C, sheet by revPBE+D3(BJ) (remark: doubtful) → work function 4.16 eV
tungsten(IV) sulfide, two-dimensional structure by optB86b-vdW → work function 5.77 eV
Re₂STe₃, two-dimensional structure by PBEsol (remark: doubtful) → work function 4.25 eV
SSeTa, two-dimensional structure, +4% biaxial strain in its plane by r2SCAN (remark: doubtful) → work function 5.91 eV